First-principles data

## hexagonal K3Bi [P63/mmc], (0001) surface, 16.3 Å film
LDA results
EA: 1.56 eV